DFT results

compound, space group, system, lab value, method, remark, result
Dy2Hf2O7, Fd-3m, +0.5% uniaxial strain along [110], -, PBEsol, -, total magnetic moment per atom 0.91 Bohr magnetons per atom
rhombohedral Bi2Te3, "R-3m, rhombohedral", -, band gap 0.15 eV (300 K), B3LYP, -, computed VBM–CBM gap 0.91 eV
tetragonal HfTa2Nb2N5, "I4mm, tetragonal", +0.8% biaxial strain in the (001) plane, -, revTPSS, doubtful, DOS within ~0.2 eV of EF 0.369 states/eV per atom
chalcopyrite LiInS2, -, -, -, r²SCAN+D3(BJ), -, Voigt–Reuss–Hill shear modulus 17.63 GPa; Young's modulus (Voigt–Reuss–Hill average) 46.48 GPa; C11 53.03 GPa; C12 33.56 GPa; C13 38.25 GPa
orthorhombic Sr3ZrSn2O9, "Pmm2, orthorhombic", -, -, r2SCAN, doubtful, cell volume per atom 13.7 Å³/atom
monoclinic AlBP2, "Cm, monoclinic", -, -, PBEsol, -, heat of formation -0.07 eV/atom
delta′-NbN, -, +0.8% uniaxial strain along [0001], -, PBE, without LO-TO splitting, top zone-centre optical mode 627 1/cm
monoclinic InGaO3, "Cm, monoclinic", -, -, PBE, doubtful, hole effective mass mh* harmonically averaged over directions 3.218 m0
cubic ZnS, -, +2.25% shear strain between [001] and [110], "unstrained ZnS (zincblende, F-43m): band gap 3.7 eV (300 K)", revPBE, -, computed Eg (direct) 2.282 eV
cubic CdMgGa4O8, "F-43m, cubic", +2% biaxial strain in the (001) plane, -, PBEsol, -, conduction-band effective mass 0.23 m0
MgCo6Ga6, P6/mmm, -, -, PBEsol, -, computed VBM–CBM gap 0.00 eV
orthorhombic HfWNi2, "Pmmm, orthorhombic", -, -, SevenNet-l3i5 (machine-learned potential), doubtful: it relaxed to a cell whose proportions differ from the given one's by over 8%, bulk modulus B 177 GPa
trigonal V6PN2, "P-31m, trigonal", -, -, PBEsol, -, heat of formation -0.80 eV/atom
cubic Ti3Ag, "Pm-3m, cubic", -, -, SCAN, doubtful: it includes the strain energy of another functional's geometry, heat of formation 0.03 eV/atom
cubic perovskite SrNbO3, Pm-3m, -, -, r2SCAN, doubtful, DOS within ~0.2 eV of EF 0.240 states/eV per atom
rhombohedral C5Si9, "R3m, rhombohedral", -, -, rSCAN, -, computed VBM–CBM gap 0.00 eV